Simulation summary

When a Ga atom (neighbours O at 1.79, 1.83 and 1.88 Å; H at 1.65 Å; nearest metal Ga at 2.96 Å; 1.65 Å from the defect) at an O vacancy holding two H (charge +2; as one H on metal and a hydroxyl; the missing O was bonded to 2 Ga; nearest metals Ga at 1.8 Å, Ga at 2.0 Å, Ga at 2.7 Å, In at 3.3 Å and In at 3.5 Å) in amorphous InGaO_x (In/Ga = 1/2) is calculated with LAK on r2SCAN geometries (remark: such values missed their lab check; a learned potential made the glass; the sign means little, as η is near 1), the C_Q (e²qQ/h) of ⁷¹Ga is 23.4 MHz and the EFG tensor asymmetry is 0.97. We ran HSE06 on r2SCAN geometries on a Ga atom (bonded to 4 O at 1.82 to 1.88 Å) in In-Ga-Zn oxide (amorphous, 1:3:6 metal atomic ratio) (quenched structure 8, no defects) (remark: such values missed their lab check; a learned potential made the glass) and found that its C_Q (e²qQ/h) of ⁷¹Ga is 6.5 MHz. When a Ga atom (bonded to 4 O; 2.28 Å from the defect) at an O vacancy (charge +2; the missing O was bonded to 3 Ga; nearest metals Ga at 1.7 Å, Ga at 2.3 Å, Ga at 2.3 Å, Ga at 3.4 Å and Ga at 3.6 Å) in In-Ga-Zn oxide (amorphous, 1:4:1 metal atomic ratio) is calculated with LAK on r2SCAN geometries (remark: such values missed their lab check; a learned potential made the glass), the C_Q (e²qQ/h) of ⁷¹Ga is 28.3 MHz. We ran HSE06 on r2SCAN geometries on a Ga atom (bonded to 5 O at 1.85 to 2.06 Å) in amorphous InGaO_x (In/Ga = 2/1) (quenched structure 4, no defects) (remark: such values missed their lab check; a learned potential made the glass) and found that its C_Q (e²qQ/h) of ⁷¹Ga is -9.8 MHz. When a Ga atom (bonded to 4 O; 3.63 Å from the defect) at an O vacancy (charge 0; the missing O was bonded to 1 Ga and 3 Zn; nearest metals Ga at 1.4 Å, Zn at 2.0 Å, Zn at 2.4 Å, Zn at 2.5 Å and Ga at 3.4 Å) in amorphous GaZnO_x (Ga/Zn = 1/2) is calculated with HSE06 on r2SCAN geometries (remark: such values missed their lab check; a learned potential made the glass; includes a lasting rearrangement of the glass), the C_Q (e²qQ/h) of ⁷¹Ga is 14.9 MHz. When a Ga atom (bonded to 4 O; 3.84 Å from the defect) at an O vacancy holding one H (charge -1; as H on metal; the missing O was bonded to 1 In and 2 Ga; nearest metals Ga at 1.3 Å, Ga at 1.8 Å, In at 2.4 Å, Ga at 3.1 Å and Ga at 3.6 Å) in amorphous In-Ga oxide (In:Ga = 1:5) is calculated with LAK on r2SCAN geometries (remark: such values missed their lab check; a learned potential made the glass; the structure isn't a minimum in HSE06; it may ionize in a larger cell; metals trap two of the electrons, and in HSE06 such forms are almost never as stable as charge +1), the C_Q (e²qQ/h) of ⁷¹Ga is -18.9 MHz. When a Ga atom (bonded to 4 O; 3.36 Å from the defect) at interstitial H (charge -1; as H on metal; nearest metals Ga at 1.7 Å, Zn at 1.7 Å, Ga at 2.4 Å, In at 2.9 Å and In at 2.9 Å) in In-Ga-Zn oxide (amorphous, 3:2:1 metal atomic ratio) is calculated with LAK on r2SCAN geometries (remark: such values missed their lab check; a learned potential made the glass; usually not the lowest form at this charge), the C_Q (e²qQ/h) of ⁷¹Ga is 15.9 MHz. When a Ga atom (bonded to 4 O; to 5 O without the defect; 2.31 Å from the defect) at an O vacancy (charge 0; the missing O was bonded to 3 Ga; nearest metals Ga at 1.4 Å, Ga at 1.7 Å, Ga at 2.3 Å, Ga at 3.3 Å and Ga at 3.4 Å) in Ga<sub>2</sub>O<sub>3</sub> (amorphous) is calculated with HSE06 on r2SCAN geometries (remark: such values missed their lab check; a learned potential made the glass; includes a lasting rearrangement of the glass), the C_Q (e²qQ/h) of ⁷¹Ga is 33.8 MHz. We ran HSE06 on r2SCAN geometries on a Ga atom (bonded to 4 O; 3.05 Å from the defect) at interstitial H (charge +1; as a hydroxyl; nearest metals Ga at 2.4 Å, Ga at 2.5 Å, Ga at 2.5 Å, Zn at 3.0 Å and Ga at 3.1 Å) in amorphous GaZnO_x (Ga/Zn = 5/1) (remark: such values missed their lab check; a learned potential made the glass) and found that its C_Q (e²qQ/h) of ⁷¹Ga is -12.1 MHz. We ran HSE06 on r2SCAN geometries on a Ga atom (bonded to 4 O; 2.77 Å from the defect) at interstitial H (charge -1; as H on metal; nearest metals Ga at 1.7 Å, In at 1.9 Å, Ga at 2.8 Å, Ga at 3.0 Å and Ga at 3.0 Å) in In-Ga-Zn oxide (amorphous, 2:3:1 metal atomic ratio) (remark: such values missed their lab check; a learned potential made the glass; usually not the lowest form at this charge) and found that its C_Q (e²qQ/h) of ⁷¹Ga is -12.1 MHz. When a Ga atom (neighbours O at 1.84, 1.85 and 1.87 Å; H at 1.64 Å; nearest metal Zn at 2.98 Å; 1.64 Å from the defect) at an O vacancy holding one H (charge +1; as H on metal; the missing O was bonded to 1 In, 1 Ga and 2 Zn; nearest metals Ga at 1.8 Å, Zn at 2.0 Å, In at 2.5 Å, Zn at 2.6 Å and Ga at 3.2 Å) in amorphous In-Ga-Zn oxide (In:Ga:Zn = 1:1:4) is calculated with LAK on r2SCAN geometries (remark: such values missed their lab check; a learned potential made the glass; the sign means little, as η is near 1), the C_Q (e²qQ/h) of ⁷¹Ga is -5.9 MHz and the EFG tensor asymmetry is 0.93. When a Ga atom (bonded to 4 O; 3.66 Å from the defect) at an O vacancy holding two H (charge 0; as two H on metals; the missing O was bonded to 3 In and 1 Ga; nearest metals Ga at 1.8 Å, In at 2.3 Å, In at 2.4 Å, In at 2.5 Å and In at 3.6 Å) in In-Ga-Zn oxide (amorphous, 10:1:1 metal atomic ratio) is calculated with HSE06 on r2SCAN geometries (remark: such values missed their lab check; a learned potential made the glass; includes a lasting rearrangement of the glass), the C_Q (e²qQ/h) of ⁷¹Ga is 13.2 MHz. We ran HSE06 on r2SCAN geometries on a Ga atom (bonded to 4 O at 1.84 to 1.88 Å) in amorphous In-Ga-Zn oxide (In:Ga:Zn = 1:3:2) (defect-free, quenched sample 6) (remark: such values missed their lab check; a learned potential made the glass) and found that its C_Q (e²qQ/h) of ⁷¹Ga is -11.0 MHz. When a Ga atom (bonded to 5 O; 3.68 Å from the defect) at an O vacancy holding two H (charge 0; as two H on metals; the missing O was bonded to 3 In and 1 Zn; nearest metals In at 2.0 Å, In at 2.1 Å, Zn at 2.5 Å, In at 2.6 Å and Zn at 3.2 Å) in amorphous In-Ga-Zn oxide (In:Ga:Zn = 2:1:3) is calculated with HSE06 on r2SCAN geometries (remark: such values missed their lab check; a learned potential made the glass; the sign means little, as η is near 1), the C_Q (e²qQ/h) of ⁷¹Ga is 9.1 MHz. We ran DFT-r2SCAN on a Ga atom (bonded to 4 O; 3.71 Å from the defect) at an O vacancy (charge 0; the missing O was bonded to 2 In and 1 Ga; nearest metals Ga at 1.6 Å, In at 2.0 Å, In at 2.3 Å, In at 3.6 Å and In at 3.7 Å) in amorphous InGaO_x (In/Ga = 1/1) (remark: such values missed their lab check; a learned potential made the glass; the sign means little, as η is near 1) and found that its C_Q (e²qQ/h) of ⁷¹Ga is -18.5 MHz and its EFG tensor asymmetry is 0.98. We ran DFT-r2SCAN on a Ga atom (bonded to 4 O; 3.89 Å from the defect) at an O vacancy (charge +2; the missing O was bonded to 1 In, 1 Ga and 2 Zn; nearest metals Ga at 2.5 Å, In at 2.6 Å, Zn at 2.6 Å, Zn at 3.4 Å and Ga at 3.5 Å) in In-Ga-Zn oxide (amorphous, 1:2:1 metal atomic ratio) (remark: such values missed their lab check; a learned potential made the glass) and found that its C_Q (e²qQ/h) of ⁷¹Ga is -18.1 MHz and its EFG tensor asymmetry is 0.85. When a Ga atom (bonded to 5 O; 3.68 Å from the defect) at an O vacancy (charge 0; the missing O was bonded to 2 Ga and 1 Zn; nearest metals Ga at 1.4 Å, Zn at 1.7 Å, Ga at 1.8 Å, Zn at 3.3 Å and Ga at 3.5 Å) in amorphous Ga-Zn oxide (Ga:Zn = 2:1) is calculated with LAK on r2SCAN geometries (remark: such values missed their lab check; a learned potential made the glass), the C_Q (e²qQ/h) of ⁷¹Ga is -9.9 MHz. We ran HSE06 on r2SCAN geometries on a Ga atom (bonded to 5 O; to 4 O without the defect; 3.31 Å from the defect) at an O vacancy (charge +2; the missing O was bonded to 2 In and 2 Zn; nearest metals Zn at 2.2 Å, In at 2.2 Å, Zn at 2.6 Å, In at 2.6 Å and Ga at 3.3 Å) in In-Ga-Zn oxide (amorphous, 5:1:6 metal atomic ratio) (remark: such values missed their lab check; a learned potential made the glass) and found that its C_Q (e²qQ/h) of ⁷¹Ga is -13.7 MHz. We ran HSE06 on r2SCAN geometries on a Ga atom (bonded to 4 O; 3.25 Å from the defect) at an O vacancy holding two H (charge 0; as two H on metals; the missing O was bonded to 2 In and 2 Zn; nearest metals Zn at 1.8 Å, In at 2.2 Å, In at 2.4 Å, Zn at 2.6 Å and Ga at 3.3 Å) in In-Ga-Zn oxide (amorphous, 1:1:2 metal atomic ratio) (remark: such values missed their lab check; a learned potential made the glass) and found that its C_Q (e²qQ/h) of ⁷¹Ga is 15.6 MHz. We ran HSE06 on r2SCAN geometries on a Ga atom (with a share of the trapped electrons; neighbours O at 1.84, 1.96 and 2.04 Å; nearest metal In at 2.66 Å; 1.62 Å from the defect) at an O vacancy with one H 3.4 Å away (charge -1; as H on metal; the missing O was bonded to 3 In and 1 Zn; the metals nearest to the vacant site are Ga at 1.6 Å, In at 1.7 Å, In at 2.4 Å, Zn at 3.0 Å and In at 3.6 Å) in In-Ga-Zn oxide (amorphous, 2:1:1 metal atomic ratio) (remark: such values missed their lab check; a learned potential made the glass; metals trap two of the electrons, and in HSE06 such forms are almost never as stable as charge +1) and found that its C_Q (e²qQ/h) of ⁷¹Ga is -26.5 MHz and its EFG tensor asymmetry is 0.78. We ran HSE06 on r2SCAN geometries on a Ga atom (bonded to 4 O; 3.74 Å from the defect) at interstitial H (charge -1; as a hydroxyl; nearest metals In at 2.5 Å, In at 2.5 Å, In at 2.6 Å, In at 2.8 Å and In at 3.2 Å) in amorphous InGaO_x (In/Ga = 3/1) (remark: such values missed their lab check; a learned potential made the glass; metals trap two of the electrons, and in HSE06 such forms are almost never as stable as charge +1; includes a lasting rearrangement of the glass) and found that its C_Q (e²qQ/h) of ⁷¹Ga is -17.9 MHz. When a Ga atom (bonded to 5 O at 1.90 to 2.00 Å) in amorphous In-Ga-Zn oxide (In:Ga:Zn = 2:1:2) (defect-free, quenched sample 6) is calculated with DFT-r2SCAN (remark: such values missed their lab check; a learned potential made the glass), the C_Q (e²qQ/h) of ⁷¹Ga is 12.0 MHz and the EFG tensor asymmetry is 0.73.